formula; symmetry; system; theory; remark; isotropic ⁶⁹Ga hyperfine coupling a [MHz]; axial ⁶⁹Ga hyperfine coupling b (A∥ = a + 2b) [MHz]
hexagonal GaN; -; Zn-for-Ga substitution adjacent to a Mn-for-Ga substitution, charge -1, spin 2, about Cs symmetry, nucleus: Ga with 4 N at 1.92 to 1.95 Å, 3.2 Å from the atom with the most spin, mean of 2 alike; PBEsol on HSE06 geometries; the isotropic part lacks core polarization; 16.9; 0.98
β-Ga2O3; -; Ir-for-Ga substitution, charge +1, spin 1/2, on the Ga site with 6 O at a mean 2.00 Å, about Cs symmetry, nucleus: Ga with 4 O at 1.82 to 1.88 Å, 3.37 Å from the atom with the most spin, mean of 2 alike; DD-PBE0 on HSE06 geometries; the isotropic part lacks core polarization; -15.2; -0.46
zinc-blende GaAs; F-43m; Ga on As's site next to Zn on Ga's site, charge 0, spin 1/2, about Cs symmetry, nucleus: Ga with 1 Ga at 2.40 Å and 3 As at 2.44 to 2.49 Å, 2.4 Å from the atom with the most spin; PBEsol on HSE06 geometries; "probably depends on the cell's size; rough, as it's sensitive to the k-mesh; the isotropic part lacks core polarization"; -41.4; -0.65
zinc-blende GaP; F-43m; Sn-for-P substitution, charge 0, spin 1/2, about C1 symmetry, nucleus: Ga with 3 P at 2.35 to 2.36 Å and 1 Sn at 2.52 Å, 2.52 Å from the atom with the most spin; r2SCAN on HSE06 geometries; "the isotropic part lacks core polarization; in a test radical the isotropic part was over 25% off the all-electron value"; -38.5; -0.83
quartz (SiO2); P3221; Sn-for-Si substitution adjacent to a Ga-for-Si substitution, charge 0, spin 1/2, about C1 symmetry, nucleus: Ga with 4 O at 1.75 to 1.98 Å, part of the defect, 1.98 Å from the atom with the most spin; r2SCAN on HSE06 geometries; "the isotropic part lacks core polarization; in a test radical the isotropic part was over 25% off the all-electron value"; -58.3; -1.84
4H-SiC; P63mc; Ga on Si's site next to interstitial O, 4H polytype, charge 0, spin 1/2, on the quasi-cubic site of Si, about Cs symmetry, nucleus: Ga with 3 C at 1.94 to 1.96 Å and 1 O at 2.01 Å, part of the defect, 2.45 Å from the atom with the most spin; PBEsol on HSE06 geometries; "rough, as it's sensitive to the k-mesh; the isotropic part lacks core polarization"; -9.01; 4.64